Calculated properties

The hydrogen-titanium pair (H_{i}–Ti_{Si}) in 4H-silicon carbide (4H polytype, charge 0, spin 1/2, on the quasi-cubic site of Si, about Cs symmetry, nucleus: Si with 4 C at 1.88 to 1.91 Å, 3.39 Å from the atom with the most spin) was studied in HSE06 (remark: this charge is never the stable one; the isotropic part lacks core polarization), where its Si-29 contact hyperfine constant equals -14.8 MHz and its anisotropic ²⁹Si hyperfine constant b (A∥ = a + 2b) equals -0.97 MHz.
Within HSE06, vanadium at an interstitial site neighboring substitutional gold in silicon (Si) (charge -1, spin 3/2, about C3v symmetry, nucleus: Si with 4 Si at 2.34 to 2.36 Å, 5.97 Å from the atom with the most spin, mean of 3 alike) (remark: sensitive to the k-mesh; the isotropic part lacks core polarization) is found to have a Si-29 contact hyperfine constant of -4.56 MHz and an anisotropic ²⁹Si hyperfine constant b (A∥ = a + 2b) of -0.36 MHz.